{"formula": "SrIn4Ga3", "sg": "P4/mmm", "case": "neutral Sr vacancy, 32-atom cell, from the pure elements", "xc": "HSE06 hybrid DFT", "remark": "doubtful: it includes the strain energy of another functional's geometry", "ΔEf [eV]": 2.02}